Computed values

- C substituting for Si at the (131) twin boundary in C54 TiSi2, 1.37 solute atoms per nm², with a the shortest axis and c the longest: PBEsol (remark: not checked against measurements) segregation energy relative to the equivalent site in bulk TiSi<sub>2</sub> (negative if bound), most stable site -1.38 eV